Calculated properties

According to PBEsol on HSE06 geometries, C on O's site next to a vacancy of O in alpha-Al2O3 [R-3c] (charge +1, spin 1/2, about C1 symmetry, nucleus: C with 4 Al at 1.87 to 2.08 Å, part of the defect and with the most spin) has an A_iso(¹³C) of 38.5 MHz, a ¹³C anisotropic hyperfine parameter b (A∥ = a + 2b) of 62.0 MHz and a net spin within the atom's Voronoi cell of 0.713 electrons.
At the LDA + Landauer transport level, (110)-twinned MnP-type NiSi with Si replaced by Mn at the twin boundary (solute coverage of 2.94 nm⁻²) (remark: the same calculation in r2SCAN missed its lab check on pure metals' clean boundaries; what a magnetic solute adds depends strongly on the functional; may not be converged) shows a spin-up resistance-area product of 3.19 fΩ m² and an AR_↓ of 3.23 fΩ m².
At the HSE06 level, an N vacancy close to the interface between SiO₂ and the underlying Si₃N₄ (a-Si₃N₄ side, 3.1 Å from interface 1, site with 3 Si nearest neighbors) (remark: one site in one model) shows a total spin moment in charge state 0 of 1 μB, a minimum Si–Si distance across the vacancy (q = 0) of 2.81 Å and a largest atomic Hirshfeld spin population, on Si, charge state 0 of 0.54 μB.
According to r2SCAN, a Ga atom (bonded to 4 O at 1.84 to 1.87 Å) (the 3rd highest in coupling of 3 such) in amorphous form of InGaZnO₄ (defect-free, melt-quenched sample 8) (remark: such values missed their lab check; a learned potential made the glass) has a C_Q(⁷¹Ga) of -9.1 MHz and an EFG tensor asymmetry of 0.56.
At the optB88-vdW//rev-vdW-DF2 level, the reaction 2 Ni(PF3)4(g) + SiCl4(g) + 2 H2(g) → Ni2Si(s) + 8 PF3(g) + 4 HCl(g) (remark: this method missed its lab check, putting depositions too far uphill) shows an electronic energy change of the reaction, ΔE of 5.46 eV, a reaction Gibbs energy at 200 °C with all gaseous species at partial pressures of 1 bar of -0.37 eV, a reaction Gibbs energy at 300 °C with all gaseous species at partial pressures of 1 bar of -1.47 eV and a reaction Gibbs energy at 400 °C with all gaseous species at partial pressures of 1 bar of -2.56 eV.
At the PBE0-D3(BJ)//ωB97X-D3(BJ) level, the gas-phase oxidative addition of NH₃ to Rh(Me-amd)(CO)₂ to give RhH(Me-amd)(NH₂)(CO)₂ (Me-amd: N,N'-dimethylacetamidinate) (remark: the same calculation in ωB97M-V missed its lab check on activation energies) shows an activation enthalpy at 298 K relative to the separated reactants on the singlet surface of 171.5 kJ/mol.
At the r²SCAN+rVV10 level, an O atom (in a molecule with no bond to the surface; bonded to H and C; donating an H bond to O) of intact adsorbed CF3COOH on amorphous SiO₂ with 4.1 Si-CH₃ groups/nm² (coverage 0.69 × 10¹⁴ cm⁻²) (remark: one small patch, and a learned potential made the glass) shows a bond distance R(O–H) of 0.99 Å, a bond distance R(O–C) of 1.32 Å, a d(H···O) of the donated H-bond of 1.75 Å and a z coordinate relative to the highest non-hydrogen atom of the slab without adsorbate of -0.8 Å.
At the r²SCAN+rVV10 level, the reaction Si-O + HF → Si-F + H-O of one molecule with one Si-O bond in amorphous Si₄O₅N₂ network (one typical bond, r = 1.62 Å, θ(Si–O–Si) = 131°, nearest neighbors of attacked Si: 4 O, of leaving O: 2 Si) (remark: this method missed its lab check on reaction energies; a learned potential made the glass) shows a G(products) − G(reactants) at 25 °C with each gas at 1 bar of 0.71 eV, a G(products) − G(reactants) at 400 °C with each gas at 1 bar of 1.28 eV and a G(products) − G(reactants) at 900 °C with each gas at 1 bar of 2.02 eV.
At the r²SCAN+rVV10 level, a shorted metal-insulator-metal capacitor with CoSi₂(110) electrodes and a wurtzite AlN(0001) dielectric (8-cation-layer film, CaF2-type CoSi₂ strained to the film lattice, abrupt monodomain model) (remark: not checked against measurements) shows a normal component of the zero-field polarization for the geometry of the film's central layers, measured from the centrosymmetric layered hexagonal structure of 138.3 μC/cm2, an electric displacement field at the center of the film of 141.0 μC/cm2, a strain normal to the interface at the film's mid-thickness, taking bulk with the same in-plane lattice as zero of 0.3 % and a mean cation–anion relative polar displacement along the plane normal in the bulk of 0.59 Å.
According to HISS, Sn substituting for Ga near the a-HfO₂/a-InGaZnO₄ interface (d_int = 2.9 Å (in a-InGaZnO₄, from interface #1)) (remark: one site in one model; shallow levels aren't counted) has a most stable charge state over the full E_F range of the a-InGaZnO₄ bandgap of 1 e.
According to transition-state theory on r²SCAN+rVV10, bis(ethylcyclopentadienyl)ruthenium adsorbed on a full inhibitor layer of CF3COOH (bound by CF3COOH → C2O2F3* + ½ H2; 6.3 per nm²), less one molecule per cell, on bare Ru(0001) surface (at a gas pressure of 10 Pa, in a 1.57 nm² simulation cell) (remark: not checked against measurements; the inhibitors move aside, over an unknown barrier; with estimated vibrations) has a log10 of the equilibrium fractional coverage by the intact molecule at 250 °C, ignoring reactions of -6.1.
At the r²SCAN+rVV10 level, the band of the N-H stretch of NH bonded to Al and N (one mode per cell) at the reacting site after the step N2H4(g) → N2H3* + H* (at two bonded surface atoms (bare Al and bare N)) on clean AlN(10-10) (in-plane cell area of 1.2 nm²) (remark: the product may have lower forms) shows a harmonic vibrational wavenumber ν̃ of 3493 cm-1, a 0→1 transition wavenumber (Morse oscillator estimate) of 3328 cm-1 and a harmonic wavenumber with deuterium substituted for hydrogen of 2554 cm-1.